Computed values

r2SCAN+D3(BJ)-ATM run on Cu2SrS2 in I4/mmm, #139, (100) slab, 11.2 Å thick finished: ionization potential (IP) = 3.85 eV
PBEsol+D3(BJ)+SOC run on 4H-Ge in P63/mmc, #194, (0001) slab, H-terminated 13.1 Å slab finished: ionization potential (IP) = 4.22 eV
PBE0@PBE run on ordered Ge0.4Si0.6 in C2/m, #12, (001) slab, H-terminated 5.3 Å slab finished: ionization potential (IP) = 6.04 eV
DFT-LDA run on Ga2NP in R3m, (11-20) surface, 5.3 Å film finished: ionization potential (IP) = 5.41 eV
DFT (r2SCAN) run on GeSi4C in P3m1, #156, (11-20) slab, 3.6 Å thick finished: ionization potential (IP) = 5.13 eV
DFT-LDA run on PtSSe in P21/m, #11, 2D sheet, 1 monolayer finished: ionization potential (IP) = 6.10 eV
HSEsol run on ordered BiBr0.5I2.5 in Cm, #8, 2D sheet, 1 monolayer (remark: doubtful) finished: ionization potential (IP) = 7.20 eV
DFT (PBEsol) run on Sn3C2Ge in P3m1, (11-20) surface, 3.8 Å film finished: ionization potential (IP) = 4.82 eV
optB88-vdW run on ZnHgSSe in P3m1, #156, (11-20) slab, 4.1 Å thick finished: ionization potential (IP) = 6.17 eV
LAK run on ZnK4P2 in R-3m, #166, (11-20) slab, 14.1 Å thick finished: ionization potential (IP) = 2.89 eV
r2SCAN+D3(BJ) run on ordered In0.4Ga0.6As in R3m, #160, (11-20) slab, 8.2 Å thick finished: ionization potential (IP) = 5.19 eV
r2SCAN+D3(BJ) run on Bi2Te3 in R-3m, #166, 2D sheet, N = 2 layers finished: ionization potential (IP) = 5.10 eV; vs experiment: Bi2Te3 (R-3m): ionisation energy = 5.3 eV (photoemission threshold)